Calculated properties

harmonic transition-state theory on rev-vdW-DF2 run on step TiF* + H* → Ti* + HF* on the Si/Ti-terminated Ti5Si3(0001) surface (remark: this method missed its lab check on barriers; the program warned about an electronic state) finished: log10 of the forward rate constant in s⁻¹ (200 °C, per site at unit coverages) = -19.5, log10 of the forward rate constant in s⁻¹ (300 °C, per site at unit coverages) = -13.6, log10 of the forward rate constant in s⁻¹ (400 °C, per site at unit coverages) = -9.5, log10 of the backward rate constant in s⁻¹ (300 °C, per site at unit coverages) = 13.1
r2SCAN+rVV10//rev-vdW-DF2 run on elementary step hfac* + CH3OH* → H(hfac)* + CH3O* over Ir(211), Hhfac: hexafluoroacetylacetone (enol), hfac: hexafluoroacetylacetonate (remark: the same calculation in rev-vdW-DF2 missed its lab check) finished: activation barrier from the separately adsorbed reactants = 0.17 eV
DFT (LDA) run on bilayer of GaSe-type Ga2SeTe (Se-Ga-Ga-Te from the bottom) on SnSe2 in AbC CaaC stacking, stacking notation starts at the bottom, capitals mark anions, common in-plane lattice imposed on the layers (remark: not checked against measurements; rough, as the gap is nearly or fully closed) finished: energy relative to AbC AbbA stacking = 89.98 meV per unit cell, interlayer spacing between the facing atomic planes = 3.754 Å, electrostatic potential step (vacuum above minus below) = 547.4 mV
r2SCAN on HSE06 geometries run on HfZrO4 in No. 7, W-H pair (W(Hf)–H(i)), ferroelectric orthorhombic phase with alternating (001) planes of Hf and Zr, q = -2, S = 1/2, near-C1 symmetry finished: net spin on all the H atoms = 0.03 electrons, net spin on all the Hf atoms = 0.00 electrons, net spin on all the O atoms = 0.18 electrons, net spin on all the W atoms = 0.77 electrons, net spin on all the Zr atoms = 0.02 electrons
r2SCAN molecular dynamics run on (2×1)-reconstructed Si0.5Ge0.5(100) surface with every dimer atom capped by a single Cl, one impact of a neutral 5 eV H atom, along the normal, straight-in line passing 0.53 Å from Cl (z = +2.0 Å) and 1.22 Å from Ge (z = 0), z from the top, slab at 0 K, depth convention positive below the host's highest atom (remark: one trajectory, not a mean) finished: kinetic energy of the projectile (at 0.3 fs) = 5.02 eV, kinetic energy of the projectile (at 2.3 fs) = 5.00 eV, kinetic energy of the projectile (at 4.4 fs) = 4.92 eV, kinetic energy of the projectile (at 6.4 fs) = 4.09 eV, kinetic energy of the projectile (at 7.5 fs) = 1.63 eV, kinetic energy of the projectile (at 9.3 fs) = 4.48 eV
DFT (LDA) run on AbC AbC-stacked ZrSSe/SnSe2 heterobilayer with ZrSSe on top, ordered Se-Zr-S from the bottom, stacking notation starts at the bottom, capitals mark anions, common in-plane lattice imposed on the layers (remark: not checked against measurements) finished: valence band maximum relative to the vacuum above = -5.872 eV, conduction band minimum relative to the vacuum above = -5.428 eV
HSE06//r2SCAN+rVV10 run on F-substituted hexagonal La2O3(0001), initially bare, with 1.7 O per nm² each swapped for 2 F, reaction O(surface) + F2(g) → 2 F(surface) + 1/2 O2(g), 1.20 nm^2 surface supercell (remark: not checked against measurements) finished: mean reaction energy (from zero up to this coverage) = -5.70 eV
optB86b-vdW on r2SCAN geometries run on Pd2Si in No. 189, Si-site Bi, most stable of the symmetry-inequivalent sites (remark: not checked against measurements) finished: solution energy (against bulk Bi and bulk Si) = 1.69 eV
harmonic transition-state theory on optB88-vdW//rev-vdW-DF2 run on reaction Ti(N(CH3)2)2Cl2* → Ti(N(CH3)2)2Cl* + Cl* on Al-terminated γ-TiAl(110) precovered with 5.8 C2H5 per nm², cell cross-section 1.37 nm^2 (remark: the same calculation in rev-vdW-DF2 missed its lab check on clean surfaces' barriers; the surface itself rearranges; the barrier may be too high, as the path starts above the reactants' lowest state; the program warned about an electronic state; the layer rearranges into a higher form than its reference, and a lower one may exist; may include a further rebuilding of the surface; may be too fast, as any rise to the separated fragments isn't counted) finished: log10 of the forward rate constant in s⁻¹ (200 °C) = -2.5, log10 of the forward rate constant in s⁻¹ (300 °C) = -0.1, log10 of the forward rate constant in s⁻¹ (400 °C) = 1.5
LAK on r2SCAN geometries run on amorphous-phase Ga2O3, O atom (bonded to 3 Ga; 3.49 Å from the defect) at an O vacancy (charge 0; the missing O was bonded to 3 Ga; nearest metals Ga at 1.4 Å, Ga at 1.8 Å, Ga at 2.2 Å, Ga at 2.8 Å and Ga at 3.0 Å) (remark: such values missed their lab check; a learned potential made the glass) finished: quadrupole coupling C_Q of ¹⁷O = 5.00 MHz
PBEsol ΔSCF on HSE06 geometries run on SiO2 on Si(001), O atom (bonded to 2 Si at 1.61 to 1.64 Å with an angle of 134°; 3.1 Å from the defect's centre; 0.3 Å into the amorphous SiO2 from the interface) at a Si dangling bond (backed by three O) with added OH (charge 0; 2.6 Å into the amorphous SiO2 from the interface) in a stack (remark: atoms' shifts narrowly missed their lab check; one small model of the interface) finished: core-level O 1s binding-energy shift (relative to the same atom without the defect) = 0.16 eV, initial-state part of the O 1s shift (relative to the same atom without the defect) = 0.21 eV, final-state (screening) part of the O 1s shift (relative to the same atom without the defect) = -0.05 eV
r2SCAN+rVV10 run on pyridine adsorbed on GaN(0001), with H on three in four of the top Ga atoms, coverage 0.95 per nm², reacted: C5H7N (with H2 from the surface, on Ga) (remark: not checked against measurements; the slab has an unscreened polarization field; other products may be lower) finished: reactive adsorption energy from the gas (negative if exothermic) = -1.76 eV
r2SCAN+rVV10 run on α-cristobalite SiO2(101) with 4.9 F per nm², etch step (*O)3SiF + HF(g) + NH3(g) → (*O)2SiF2 + *OH + NH3(g) (HF breaking the Si-O back bond, with NH3 as the proton's relay), 1.63 nm² cell (remark: this method missed its lab check on barriers; a higher saddle may lie on the way; the saddle covers only a later part of the step) finished: activation barrier (from the adsorbed state) = 0.71 eV, transition-state energy (relative to the separated reactants) = -0.45 eV, overall barrier (largest rise from any state to a later one, desorption included) = 0.76 eV
DD-PBE0 on HSE06 geometries run on wurtzite ZnO in P63mc, Cu on Zn's site next to Mg on Zn's site, charge +1, spin 1, about C1 symmetry, nucleus: Zn with 4 O at 1.95 to 2.04 Å, 3.29 Å from the atom with the most spin finished: quadrupole coupling eQVzz/h of ⁶⁷Zn = 11.5 MHz, net spin on the atom (in its Voronoi cell) = 0.004 electrons
DFT-r2SCAN run on Mo3Al in No. 223, Si diffusion via vacancies, Si_Mo + V_Mo start, lowest-energy pair with Si on the Al site, rich limits from the elemental phases or spontaneous vacancy formation, competing phases ignored (remark: this method missed its lab check; an upper bound; diffusion in real samples may be far faster) finished: activation energy of diffusion with equilibrium vacancies (Mo-rich) = 4.94 eV, activation energy of diffusion with equilibrium vacancies (Al-rich) = 4.60 eV
ωB97M-V//ωB97X-D3(BJ) run on gaseous MgPh, name: phenylmagnesium (remark: not checked against measurements) finished: adiabatic ionization energy = 6.52 eV
rev-vdW-DF2 with HSE06 band edges run on Pb2ZrTiO6 in No. 160, Pb-site Cr, 3a site, 9-fold coordinated by O, average neighbour distance 2.77 Å, with elemental reservoirs (remark: a lower state may be missing; not checked against measurements) finished: formation energy with Fermi level in mid gap = 0.21 eV, most stable charge with Fermi level in mid gap = 1 e
HSE06 on r2SCAN geometries run on amorphous phase of In-Ga-Zn-O with 5:1:3 cation stoichiometry, O atom (bonded to 2 In, 1 Ga and 1 Zn; to 1 In, 1 Ga and 1 Zn without the defect; 3.60 Å from the defect) at an O vacancy holding one H (charge -1; as H on metal; the missing O was bonded to 2 In and 2 Zn; nearest metals Zn at 1.7 Å, Zn at 2.0 Å, In at 2.3 Å, In at 2.4 Å and Ga at 3.5 Å) (remark: such values missed their lab check; a learned potential made the glass; it may ionize in a larger cell; metals trap two of the electrons, and in HSE06 such forms are almost never as stable as charge +1; the sign means little, as η is near 1) finished: quadrupole coupling C_Q of ¹⁷O = -3.22 MHz
DD-r2SCAN run on C-type Y2O3, Y-site Ti, most stable geometry for each charge state (remark: not checked against measurements) finished: lowest principal value of the elastic dipole (positive if it expands the crystal) (charge +1, Fermi level at the valence band top) = -16.4 eV, middle principal value of the elastic dipole (positive if it expands the crystal) (charge +1, Fermi level at the valence band top) = -16.4 eV, highest principal value of the elastic dipole (positive if it expands the crystal) (charge +1, Fermi level at the valence band top) = -12.5 eV
r2SCAN+rVV10 + harmonic transition-state theory on rescaled rev-vdW-DF2 geometries and vibrations run on O migration toward the Sc-terminated (010) face of ScSi from below, axes c < a < b, 5.2×10¹⁴ O atoms/cm² adlayer (3 per cell), weakest-bound atom, others on the surface, most stable site 2.15–4.3 Å deep → most stable site ≤ 2.15 Å deep (remark: not checked against measurements; metastable, as a structure with a displaced host atom lies lower; rough, as the saddle is mainly a motion of other atoms; the saddle leads to a state with a displaced host atom) finished: log10 of the rate constant in s⁻¹ (200 °C) = 4.3, log10 of the rate constant in s⁻¹ (300 °C) = 5.8, log10 of the rate constant in s⁻¹ (400 °C) = 6.9
DD-r2SCAN run on rutile GeO2 in No. 136, N-N pair (N(O)–N(O)), most stable geometry for each charge state (remark: the supercell may bias an open shell's anisotropy; not checked against measurements) finished: slope of the formation energy with tensile biaxial strain in the (001) plane (charge 0) = -83 meV/%, slope of the formation energy with tensile strain under uniaxial stress along [100] (charge 0, minimum over orientations) = -26 meV/%, slope of the formation energy with tensile strain under uniaxial stress along [100] (charge 0, maximum over orientations) = -17 meV/%
DFT-HSE06 run on corundum (Al2O3), Zr-Zr pair (Zr(Al)–Zr(Al)), charge -1, spin 1/2, about Ci symmetry, nucleus: Al with 6 O at 1.83 to 2.11 Å, 2.77 Å from the atom with the most spin, mean of 2 alike finished: quadrupole coupling eQVzz/h of ²⁷Al = -8.08 MHz, field-gradient asymmetry η = 0.41, net spin on the atom (in its Voronoi cell) = 0.002 electrons, net s spin on the atom (in its PAW sphere) = 0.001 electrons, net p spin on the atom (in its PAW sphere) = 0.001 electrons, net d spin on the atom (in its PAW sphere) = 0.001 electrons
PBEsol on HSE06 geometries run on diamond cubic Si in Fd-3m, Pt on Si's site next to Sn on Si's site, charge -1, spin 1/2, about C1 symmetry, nucleus: Pt with 3 Si at 2.31 Å and 1 Sn at 2.56 Å, part of the defect and with the most spin (remark: transition-metal guests' couplings missed their lab check; not a gapped ground state in this method; sensitive to the k-mesh; much of the isotropic part may be the PAW potential's error; rough, as it's sensitive to the k-mesh; the orbital term is left out, and may be large) finished: isotropic ¹⁹⁵Pt hyperfine coupling a = -37.0 MHz
HISS run on V_O with added N near the a-Al2O3/a-InGaZn4O7 interface, within non-crystalline InGaZn4O7, 6.4 Å from interface no. 1 (remark: one site in one model; a lower structure may be missing; the passivant doesn't stay bonded at the defect; a nearby site is lower; a lower state of another sort isn't counted; includes a wider rearrangement of the stack; not checked against measurements) finished: binding energy (positive if bound) relative to a free N atom (Fermi level at the VBM of amorphous InGaZn4O7) = 7.76 eV, binding energy (positive if bound) relative to a free N atom (Fermi level at mid-gap of amorphous InGaZn4O7) = 2.67 eV